First-principles data

harmonic transition-state theory on optB88-vdW//rev-vdW-DF2 predicts that the step CH3CHCH2N(CH3)CH3* → CH3CHCH2* + N(CH3)2* on the θ phase of CuAl2, (101) facet, Al/Cu-terminated (remark: the same calculation in rev-vdW-DF2 missed its lab check on barriers) has a log10 of the forward rate constant in s⁻¹ (200 °C) of 3.9, a log10 of the forward rate constant in s⁻¹ (300 °C) of 5.9, a log10 of the forward rate constant in s⁻¹ (400 °C) of 7.2 and a log10 of the backward rate constant in s⁻¹ (300 °C, per site at unit coverages) of 1.9. harmonic transition-state theory on rev-vdW-DF2 gives the reaction CCHC* → CHC* + C* on Ir(211) precovered with 5.5 O per nm² (1.09 nm² cell) (remark: this method missed its lab check on clean surfaces' barriers) a log10 of the forward rate constant in s⁻¹ (200 °C) of -2.0, a log10 of the forward rate constant in s⁻¹ (300 °C) of 0.6, a log10 of the forward rate constant in s⁻¹ (400 °C) of 2.5 and a log10 of the backward rate constant in s⁻¹ (300 °C, per site at unit coverages) of -4.0.